DFT results

With rev-vdW-DF2, we obtain for CH2CHCH2 adsorbed on the Ir(100) surface a shortest bond from adsorbate C to surface Ir of 2.15 Å, a C-H bond length within the adsorbate of 1.10 Å and a C-C bond length within the adsorbate of 1.49 Å.